NbFeAs (F-43m), temperature: 300
functional: r²SCAN
four-phonon contribution to the total scattering rate of heat-carrying phonons at 300 K (BTE, r2SCAN): 5 %
r2SCAN BTE mean free path Λ_50 at 50% thermal conductivity accumulation at 300 K: 46.4 nm

ZrBrCl (Pm)
functional: r2SCAN+rVV10
four-phonon contribution to the total scattering rate of heat-carrying phonons at 300 K (BTE, r2SCAN): 3 %
κ_lat along the highest-conductivity axis (T = 300 K, r2SCAN+rVV10): 22.8 W/m·K

Zr3GeO8 (P-43m), temperature: 300
functional: r²SCAN
four-phonon contribution to the total scattering rate of heat-carrying phonons at 300 K (BTE, r2SCAN): 5 %
r2SCAN BTE mean free path Λ_50 at 50% thermal conductivity accumulation at 300 K: 24.2 nm

LuAlCO (P3m1), temperature: 300
functional: r²SCAN
four-phonon contribution to the total scattering rate of heat-carrying phonons at 300 K (BTE, r2SCAN): 4 %
r2SCAN BTE mean free path Λ_50 at 50% thermal conductivity accumulation at 300 K: 110.7 nm

scheelite-type BiLiF4, temperature: 300
functional: r²SCAN
four-phonon contribution to the total scattering rate of heat-carrying phonons at 300 K (BTE, r2SCAN): 13 %
r2SCAN BTE mean free path Λ_50 at 50% thermal conductivity accumulation at 300 K: 22.6 nm

CeZrN2Se (P3m1), temperature: 300
functional: r²SCAN
four-phonon contribution to the total scattering rate of heat-carrying phonons at 300 K (BTE, r2SCAN): 6 %
r2SCAN BTE mean free path Λ_50 at 50% thermal conductivity accumulation at 300 K: 36.6 nm

Ag3Na2CsSb2 (R-3m), temperature: 300
functional: r2SCAN+rVV10
four-phonon contribution to the total scattering rate of heat-carrying phonons at 300 K (BTE, r2SCAN): 16 %
r2SCAN BTE mean free path Λ_50 at 50% thermal conductivity accumulation at 300 K: 8.3 nm

Nb3SbS6 (P6_3/mcm)
functional: r²SCAN
four-phonon contribution to the total scattering rate of heat-carrying phonons at 300 K (BTE, r2SCAN): 8 %

ThZnN2 (P6_3/mmc), temperature: 300
functional: r²SCAN
four-phonon contribution to the total scattering rate of heat-carrying phonons at 300 K (BTE, r2SCAN): 7 %
r2SCAN BTE mean free path Λ_50 at 50% thermal conductivity accumulation at 300 K: 135.0 nm

SrIBr (Pnma), temperature: 300
functional: r2SCAN+rVV10
four-phonon contribution to the total scattering rate of heat-carrying phonons at 300 K (BTE, r2SCAN): 12 %
r2SCAN BTE mean free path Λ_50 at 50% thermal conductivity accumulation at 300 K: 6.5 nm

PtZrGe (F-43m), temperature: 300
functional: r²SCAN
four-phonon contribution to the total scattering rate of heat-carrying phonons at 300 K (BTE, r2SCAN): 3 %
r2SCAN BTE mean free path Λ_50 at 50% thermal conductivity accumulation at 300 K: 63.3 nm
r2SCAN gain in phonon thermal conductivity at 300 K with all elements monoisotopic: 4.8 %

PdBaF4 (I4/mcm), temperature: 300
functional: r²SCAN
four-phonon contribution to the total scattering rate of heat-carrying phonons at 300 K (BTE, r2SCAN): 19 %
r2SCAN BTE mean free path Λ_50 at 50% thermal conductivity accumulation at 300 K: 29.4 nm

beta-lead(II) tellurite, temperature: 300
functional: r²SCAN
four-phonon contribution to the total scattering rate of heat-carrying phonons at 300 K (BTE, r2SCAN): 23 %
r2SCAN BTE mean free path Λ_50 at 50% thermal conductivity accumulation at 300 K: 6.6 nm

CeBaAs2 (P6_3/mmc)
functional: r2SCAN+rVV10
four-phonon contribution to the total scattering rate of heat-carrying phonons at 300 K (BTE, r2SCAN): 9 %
maximum directional lattice thermal conductivity at 300 K from the Boltzmann transport equation with r2SCAN: 7.41 W/m·K

InCuGe2P4 (I-4), temperature: 300
functional: r²SCAN
four-phonon contribution to the total scattering rate of heat-carrying phonons at 300 K (BTE, r2SCAN): 9 %
r2SCAN BTE mean free path Λ_50 at 50% thermal conductivity accumulation at 300 K: 282.1 nm

Hg2As3Br (C2/c), temperature: 300
functional: r2SCAN+rVV10
four-phonon contribution to the total scattering rate of heat-carrying phonons at 300 K (BTE, r2SCAN): 26 %
r2SCAN BTE mean free path Λ_50 at 50% thermal conductivity accumulation at 300 K: 18.8 nm

Rb2PtI6 (I4/m), temperature: 300
functional: r2SCAN+rVV10
four-phonon contribution to the total scattering rate of heat-carrying phonons at 300 K (BTE, r2SCAN): 23 %
r2SCAN BTE mean free path Λ_50 at 50% thermal conductivity accumulation at 300 K: 5.6 nm

ScTaO4 (I-4m2), temperature: 300
functional: r²SCAN
four-phonon contribution to the total scattering rate of heat-carrying phonons at 300 K (BTE, r2SCAN): 10 %
r2SCAN BTE mean free path Λ_50 at 50% thermal conductivity accumulation at 300 K: 32.0 nm

UGa2O6 (P-31m), temperature: 300
functional: r²SCAN
four-phonon contribution to the total scattering rate of heat-carrying phonons at 300 K (BTE, r2SCAN): 3 %
r2SCAN BTE mean free path Λ_50 at 50% thermal conductivity accumulation at 300 K: 58.1 nm

Li2GeWN4 (Pmn2_1), temperature: 300
functional: r²SCAN
four-phonon contribution to the total scattering rate of heat-carrying phonons at 300 K (BTE, r2SCAN): 3 %
r2SCAN BTE mean free path Λ_50 at 50% thermal conductivity accumulation at 300 K: 95.4 nm

RaZnAsF (P4/nmm), temperature: 300
functional: r2SCAN+rVV10
four-phonon contribution to the total scattering rate of heat-carrying phonons at 300 K (BTE, r2SCAN): 8 %
r2SCAN BTE mean free path Λ_50 at 50% thermal conductivity accumulation at 300 K: 23.8 nm

Ba2P7Cl (P2_1/m), temperature: 300
functional: r2SCAN+rVV10
four-phonon contribution to the total scattering rate of heat-carrying phonons at 300 K (BTE, r2SCAN): 27 %
r2SCAN BTE mean free path Λ_50 at 50% thermal conductivity accumulation at 300 K: 8.5 nm

cadmium zirconate (R3c), temperature: 300
functional: r²SCAN
four-phonon contribution to the total scattering rate of heat-carrying phonons at 300 K (BTE, r2SCAN): 10 %
r2SCAN BTE mean free path Λ_50 at 50% thermal conductivity accumulation at 300 K: 49.4 nm

La2O2Te (I4/mmm), temperature: 300
functional: r2SCAN+rVV10
four-phonon contribution to the total scattering rate of heat-carrying phonons at 300 K (BTE, r2SCAN): 12 %
r2SCAN BTE mean free path Λ_50 at 50% thermal conductivity accumulation at 300 K: 32.2 nm